DFT results

GeSe2 (P63mc); optB88-vdW; lowest ω_opt(Γ) (< 0 if imaginary) 20.84 1/cm